Computed values

compound  space group  method  energy of formation [eV per atom]
Hg₄Zn₂N  P3̄m1  r²SCAN  0.08
Zr2Se3S  R-3m  r²SCAN  -1.62